Within r2SCAN on HSE06 geometries, the Cd_Zr defect in m-ZrO2 (charge -1, spin 1/2, about C1 symmetry, nucleus: Zr with 7 O at 1.99 to 2.32 Å, 4.71 Å from the atom with the most spin) (remark: this charge is never the stable one) is found to have a ⁹¹Zr quadrupole coupling constant CQ of -18.6 MHz and a N↑ − N↓ in the atom's Voronoi cell of 0.002 electrons.